Computed values

According to Stillinger-Weber (force field), Cd₃S₂Te in P3m1 ((0001) in-plane biaxial strain of -2%) has a lowest optical-branch frequency at the BZ center (negative for an imaginary mode) of 58.24 cm^-1.